Cl_Br in Nb₃SBr₇ (P3m1, #156) (defect at 3d (0.83, 0.17, 0.73), synthesis conditions under which it forms most readily) was studied in r²SCAN+rVV10 with HSE06 band edges, where its defect formation energy E^f for a mid-gap Fermi level equals 0.06 eV.